First-principles data

Ca3NbN3 (space group Cmcm) by DFT (r2SCAN) -> Debye temperature from elastic constants 475.3 K
SbNi2GaO6 (space group R3) by DFT-PBEsol -> Debye temperature from elastic constants 542.5 K
W2Ru5Co (space group Amm2) by DFT-PBEsol -> Debye temperature from elastic constants 493.4 K
Be2Cd3SSe4 (space group I-4m2) by DFT-PBEsol -> Debye temperature from elastic constants 247.6 K
Li2GeSe3 (space group Cm) by DFT (r2SCAN) -> Debye temperature from elastic constants 189.1 K
Cd3Se2Te (space group P-3m1) by r2SCAN+rVV10 -> Debye temperature from elastic constants 235.2 K
SrScS2 (space group R-3m) by DFT-PBEsol -> Debye temperature from elastic constants 431.3 K
strontium thioindate (space group I422) by DFT (LDA) -> Debye temperature from elastic constants 260.9 K
Ta5V3N8 (space group Amm2) by DFT (r2SCAN) -> Debye temperature from elastic constants 659.9 K
Rb2NaZnF6 (space group I4/mmm), constrained to the K2NaZnF6 lattice by DFT (r2SCAN) -> Debye temperature from elastic constants 351.8 K
AgNa4Cl5 (space group Immm) by DFT-PBEsol -> Debye temperature from elastic constants 259.7 K
Ru7Al3 (space group C2/m) by DFT-PBEsol -> Debye temperature from elastic constants 464.3 K
UIrSb (space group F-43m) by DFT (r2SCAN) -> Debye temperature from elastic constants 208.5 K
InSiO3 (space group P-31m) by DFT-PBEsol -> Debye temperature from elastic constants 477.3 K
NiAlSn (space group F-43m), constrained to the NiAlGe lattice by DFT (r2SCAN) -> Debye temperature from elastic constants 408.0 K
LiNbPt2 (space group P4/mmm) by DFT (r2SCAN) -> Debye temperature from elastic constants 320.2 K